formula & symmetry & system & functional & result \\
\hline
BeCd3SeTe3 & Cm & on the lattice of BeZn3SeTe3 & LDA & theoretical smallest direct gap 0.863 eV \\
Al3 Ga3 S3 Se2 Te1 & P31m & +2% (0001) biaxial strain, out-of-plane dimension fixed & r2SCAN+D3(BJ) & lowest optical phonon at the zone centre (negative if imaginary) 69.64 cm⁻¹ \\
Mo4 Nb3 Ti1 & P4/mmm & - & HSE06 & volume 16.2 Å³ per atom \\
MgB2GeO6 & R-3 & - & r²SCAN & elastic constant C13 75.11 GPa; elastic constant C33 242.8 GPa; elastic constant C44 78.98 GPa; Poisson's ratio (Hill average) 0.237; longitudinal speed of sound in a polycrystal 8.816 km/s; transverse speed of sound in a polycrystal 5.178 km/s \\